KCuSe in P63/mmc
functional: DFT (r2SCAN)
bulk-to-shear modulus ratio: 1.58
compressional wave velocity: 4.21 km s⁻¹
transverse wave speed c_T: 2.46 km s⁻¹
mean sound velocity v_m: 2.73 km s⁻¹
Debye temperature (Θ_D): 282 K
κ_ph,min: 0.61 W/(m K)